Calculated properties

- hexagonal chromium titanium aluminium carbide (space group P63/mmc, no. 194): DFT-r2SCAN bulk modulus B0 167 GPa
- tetragonal GaTcO4 (space group I41md, no. 109): DFT-r2SCAN E(lowest non-altermagnetic order) − E(lowest altermagnetic order) -90.7 meV per magnetic atom
- rhombohedral Li7CdMn6S7Br7 (space group R3, no. 146): r2SCAN+U+rVV10 shear modulus μ 12 GPa, Young's modulus 32 GPa
- monoclinic PdTa2O7 (space group P21/c, no. 14): r2SCAN+rVV10 V/N 11 Å³ per atom